## orthorhombic FIMnO3 in Pnma, orthorhombic
r2SCAN meta-GGA results
calculated density: 4.43 g cm⁻³
energy relative to the most stable decomposition products: 158 meV per atom
cohesion energy: 3.56 eV/atom

## hexagonal Pa3Tc3Th4 in P6_3mc, hexagonal
r2SCAN meta-GGA results
enthalpy of formation: -0.20 eV/atom

## cubic rubidium perchlorate (RbClO4) in F-43m, cubic
DFT (PBE) results
calculated density: 2.55 g cm⁻³
energy relative to the most stable decomposition products: 44 meV per atom
cohesion energy: 3.07 eV/atom
measured: RbClO4 (orthorhombic, Pnma): density 3.014 g/cm³ (single crystal)

## ReMn3 in Pm-3n, no spin
DFT (PBE) results
calculated density: 12.11 g cm⁻³
cohesion energy: 4.77 eV/atom
density of states at the Fermi energy: 2.15 per eV per atom